Computed values

We ran HSE06 hybrid DFT on an interstitial O2 molecule in amorphous InGaZnO4 of low density (5.53 g/cm³) (at a site beside a void where it rests at charge 0 as a triplet O2 molecule, with O bonded to no metal, and O bonded to no metal) (remark: a learned potential made the glass; not checked against measurements, and a related check on crystals missed; one site in one model; includes a lasting rearrangement of the glass) and found that its acceptor level (−/0) below E$_c$ is 0.47 eV and its double acceptor level (2−/−) below E$_c$ is 0.65 eV.